Q: What does SCAN give for ZrGeO4 (space group No. 65)?
A: The calculated E_gap is 1.89 eV.